Simulation summary

wurtzite GaN co-doped with Zn (16.7% of cation sites) and Si (16.7% of cation sites), Ga32Zn8Si8N48 SQS (one configuration), (0001) film strained biaxially by -2%, homogeneous +P to -P or reverse switching through the layered hexagonal structure
functional: LDA
remark: the same calculation in r2SCAN+rVV10 missed its lab check; real films switch at far lower fields
intrinsic coercive field from the path's steepest slope (forward): 54.7 MV/cm
intrinsic coercive field from the path's steepest slope (backward): 56.3 MV/cm

wurtzite AlN co-doped with Sr (25% of cation sites) and Sn (25% of cation sites), unstressed, one Al24Sr12Sn12N48 SQS, +P to −P along the lowest unconstrained path located, 48 f.u. switched
functional: PBEsol
remark: not checked against measurements
switching barrier: 42.5 meV per formula unit

rhombohedral yttrium oxyfluoride (R-3m, No. 166), point defect C_{Y}
functional: DD-RSH-CAM
distance from the C atom to its nearest neighbour, O (charge -4): 1.33 Å
displacement of the C atom from the lattice site (charge -4): 2.03 Å
distance from the C atom to its nearest neighbour, O (charge -5): 1.61 Å
displacement of the C atom from the lattice site (charge -5): 2.27 Å

SiO2 on the polar faces of 4H-SiC (model 4), Si atom (bonded to 1 F at 1.64 Å and 4 O at 1.68 to 1.74 Å; bonded to the added F; 2.4 Å into the amorphous SiO2 from the interface at the Si face (0001) of 4H-SiC) at a regular C-C bond with added F (charge -1; 0.2 Å into the 4H-SiC from the interface at the Si face (0001) of 4H-SiC) in a stack
functional: HSE06
remark: one small model of the interface; the passivant doesn't stay bonded at the defect
intrinsic-atomic-orbital (IAO) charge of Si (ground state): 1.81 e